DFT results

AlBa2LiS4 (P2_1/m), bromine replacing sulfur (Br(S)) (site 1 of 3), 1 in 16 by r²SCAN-L (remark: doubtful: it includes the strain energy of another functional's geometry) => substitution energy 1.39 eV
Mo2MgO5 (Cmcm), chlorine replacing oxygen (Cl(O)) (next to 1 Mg and 3 Mo), 1 in 30 by r²SCAN+D3(BJ)-ATM (remark: doubtful: the cells may differ in a second way, such as a distortion that only some of them made, so their differences needn't come from the stated change) => substitution energy 1.66 eV
MgH4O2I2 (C2/m), tellurium replacing iodine (Te(I)), 1 in 6 by MACE-MPA-0 (machine-learned potential) (remark: doubtful) => substitution energy 1.45 eV
perovskite YGaO3 (Pnma), Se substituting for O (4-fold site), 1 in 24 by vdW-DF-cx (remark: doubtful: it includes the strain energy of another functional's geometry) => substitution energy 5.96 eV
ZnHgSe2 (I-42d), gallium replacing zinc (Ga(Zn)), 1 in 8 by r²SCAN+D3(BJ) => substitution energy 0.87 eV
alpha-BiLi, antimony replacing bismuth (Sb(Bi)), 1 in 16 by PET-OMat-S (machine-learned potential) => substitution energy -0.09 eV
L21 AlRu2Nb, cadmium replacing ruthenium (Cd(Ru)), 1 in 16 by PET-OMat-S (machine-learned potential) => substitution energy 2.88 eV
TiTl3OF5 (P1), zirconium replacing titanium (Zr(Ti)), 1 in 4 by SevenNet-0 (machine-learned potential) => substitution energy -0.71 eV
scandium sesquitelluride (P-1), hafnium replacing scandium (Hf(Sc)) (site 2 of 5), 1 in 16 by DFT (r2SCAN) => substitution energy 1.44 eV
Ti6PtAu (Pm-3), Cu substituting for Au, 1 in 4 by SG4 (remark: doubtful: it includes the strain energy of another functional's geometry) => substitution energy 1.43 eV
AlGaAg2O4 (I-4), silicon replacing gallium (Si(Ga)), 1 in 4 by MACE-MPA-0 (machine-learned potential) => substitution energy -2.98 eV
Al3Mn8Hf (P3m1), zinc replacing aluminum (Zn(Al)) (next to 3 Al, 1 Hf and 12 Mn), 1 in 9 by DFT (PBEsol) => substitution energy 1.05 eV
MnB2GeO6 (R-3), tin replacing boron (Sn(B)), 1 in 8 by MS-PBEl (remark: doubtful: it includes the strain energy of another functional's geometry) => substitution energy 6.27 eV
AlIn3O6 (P-6m2), selenium replacing oxygen (Se(O)) (next to 4 In), 1 in 18 by DFT (r2SCAN) => substitution energy 2.84 eV
GaBAs2 (P3m1), cadmium replacing gallium (Cd(Ga)), 1 in 9 by WC (remark: doubtful: it includes the strain energy of another functional's geometry) => substitution energy 0.98 eV
Ga3AlN4 (Pmm2), O substituting for N (next to 1 Al and 3 Ga), 1 in 16 by DFT (r2SCAN) => substitution energy -0.43 eV
Mg2ScBiO6 (R3), Hf substituting for Sc, 1 in 7 by DFT (r2SCAN) (remark: doubtful) => substitution energy -0.29 eV
ZnO (F-43m), Fe substituting for Zn, 1 in 16 by DFT (r2SCAN) (remark: doubtful: the run may have ended in a false, metastable or unconverged electronic or spin state) => substitution energy 0.98 eV
D022 tantalum trialuminide, nickel replacing tantalum (Ni(Ta)), 1 in 9 by r²SCAN+rVV10 => substitution energy 1.21 eV
Y2Pd4InGe3 (C222), La substituting for Y, 1 in 6 by DFT (PBEsol) => substitution energy -0.14 eV
zinc blende ZnS (F-43m), germanium replacing zinc (Ge(Zn)), 1 in 16 by hybrid DFT (HSE06) (remark: doubtful: it includes the strain energy of another functional's geometry) => substitution energy 2.70 eV
Pt2Te3 (R-3m), tin replacing platinum (Sn(Pt)) (next to 6 Te), 1 in 16 by DFT (PBEsol) => substitution energy 1.15 eV
wolframite-type scandium orthotantalate, zinc replacing scandium (Zn(Sc)), 1 in 4 by DFT (r2SCAN) => substitution energy 8.18 eV
H8CdCuO4Cl4 (P-1), bromine replacing chlorine (Br(Cl)) (2-fold site), 1 in 12 by DFT-LDA (remark: doubtful: it includes the strain energy of another functional's geometry) => substitution energy 0.57 eV